Formula, Symmetry, System, observed, Theory, Remark, Result
TiO2, Pnma, +0.75% shear strain between [100] and [001], "unstrained TiO2 (rutile, P42/mnm): highest zone-centre phonon 826 cm⁻¹ (single crystal, B2g mode)", PET-OMat-S (machine-learned potential), without LO-TO splitting, highest phonon wavenumber at q = 0 (without LO–TO splitting) 977 cm⁻¹
HfMoN₂, Imm2, -, -, PBE, -, longest center-to-vertex distance in the N coordination polyhedron 2.289 Å
Bi₂InSbTe₆, -, ultrathin sheet, -, PBE+D3(BJ), doubtful, conduction band minimum below the vacuum level 4.9 eV
CuAg2TeS3I, Cm, -, -, PBE+D3, -, E_f -0.2 eV per atom